Computed values

W5As4 (space group I4/m) | PET-OMAD-S (machine-learned potential) (remark: without LO-TO splitting) | maximum zone-center phonon frequency (no LO-TO splitting): 305 cm⁻¹
ordered Hf0.25Zr0.25Ti0.5N (space group R3m) | PET-OMat-S (machine-learned potential) (remark: without LO-TO splitting) | maximum zone-center phonon frequency (no LO-TO splitting): 550 cm⁻¹
ScCo2Al5 (space group I4/mmm) | PET-OMat-S (machine-learned potential) (remark: without LO-TO splitting) | maximum zone-center phonon frequency (no LO-TO splitting): 365 cm⁻¹
Si (space group C2/m) | r²SCAN (remark: without LO-TO splitting) | maximum zone-center phonon frequency (no LO-TO splitting): 542 cm⁻¹; vs observed: Si (Fd-3m): highest zone-centre phonon 523 cm⁻¹ (298 K, Raman scattering)
HfZrAg (space group I4mm) | GGA-PBEsol (remark: without LO-TO splitting) | maximum zone-center phonon frequency (no LO-TO splitting): 187 cm⁻¹
Re5Si (space group Cmmm) | SevenNet-l3i5 (machine-learned potential) (remark: without LO-TO splitting) | maximum zone-center phonon frequency (no LO-TO splitting): 244 cm⁻¹
Co2IrPd (space group P21/m) | GGA-PBEsol (remark: without LO-TO splitting) | maximum zone-center phonon frequency (no LO-TO splitting): 271 cm⁻¹
Ta5Sn (space group Cmmm) | GGA-PBEsol (remark: without LO-TO splitting) | maximum zone-center phonon frequency (no LO-TO splitting): 213 cm⁻¹
MgSn2As2 (space group R-3m) | GGA-PBEsol (remark: without LO-TO splitting) | maximum zone-center phonon frequency (no LO-TO splitting): 202 cm⁻¹
Mg2BeZn2Te5 (space group I-4m2) | PET-MAD-S 1.6 (machine-learned potential) (remark: without LO-TO splitting) | maximum zone-center phonon frequency (no LO-TO splitting): 433 cm⁻¹
ZrHfSnS6 (space group P3m1) | rev-vdW-DF2 (remark: without LO-TO splitting) | maximum zone-center phonon frequency (no LO-TO splitting): 350 cm⁻¹
TiCo2Sn (space group P4/mmm) | MACE-MPA-0 (machine-learned potential) (remark: without LO-TO splitting) | maximum zone-center phonon frequency (no LO-TO splitting): 254 cm⁻¹